Compound & Space group & Functional & λ at the reflectance dip [nm] & Reflectance at the dip [%] \\
\hline
tetragonal Rh2CuSi & P4/mmm & r2SCAN & 480 & 47 \\
orthorhombic TiSn2 & Fddd & r2SCAN & 410 & 48 \\
Ti5Si & R32 & r2SCAN & 550 & 56 \\
tetragonal SrScMgPt2 & I-4m2 & r2SCAN & 470 & 37 \\
ScMnCu4In2 & P4/mmm & r2SCAN & 440 & 39 \\
orthorhombic Sr2PdPtIn4 & Amm2 & r2SCAN & 600 & 50 \\
tetragonal Hf4N3 & I4/mmm & r2SCAN & 450 & 42 \\
tetragonal CaZrIr2 & P4/mmm & r2SCAN & 430 & 37 \\
hexagonal NbNi6Cu & P-6m2 & r2SCAN & 510 & 59 \\
rhombohedral SrPdGa2 & R-3m & r2SCAN & 420 & 28 \\
Rb2CrCl4 & I4/mmm & r²SCAN+U+rVV10 & 680 & 3 \\
tetragonal ScTiCu4Ga2 & P4/mmm & r2SCAN & 530 & 37 \\
tetragonal MgPd2CuH & P4/mmm & r2SCAN & 620 & 61 \\
tetragonal CaLa2MgRu & P4/mmm & r2SCAN & 390 & 39 \\
Eu2VO4 & C2/m & r²SCAN+U & 690 & 7 \\
rhombohedral BaMg2In4Al & R-3m & r2SCAN & 430 & 70 \\
trigonal Ra2SrN2 & P-3m1 & r²SCAN+rVV10 & 550 & 23 \\
tetragonal ScPd5Ag2 & I4/mmm & r2SCAN & 500 & 55 \\
hexagonal CaInAl & P-6m2 & r2SCAN & 430 & 50 \\
CsCl-type CoBe & - & r2SCAN & 670 & 50 \\
monoclinic Sr2Cu2Al3 & C2/m & r2SCAN & 390 & 49 \\
monoclinic Zr4PTe5 & C2/m & r²SCAN+rVV10 & 440 & 32 \\
hexagonal Y3IrAg2In3 & P-62m & r2SCAN & 400 & 34 \\
tetragonal TiCuGaSi & P4/nmm & r2SCAN & 630 & 46 \\